DFT results

- Mn at the Σ3 (110) twist grain boundary in bcc Mo, substituting for Mo, 1.19 solute atoms per nm²: LDA + Landauer transport (remark: the same calculation in r2SCAN missed its lab check on pure metals' clean boundaries; the functionals differ widely on the added resistance; what a magnetic solute adds depends strongly on the functional; the functionals differ on the solute's moment; may not be converged) specific resistance for spin-up electrons 1.57 fΩ m², specific resistance of the spin-down channel 1.53 fΩ m²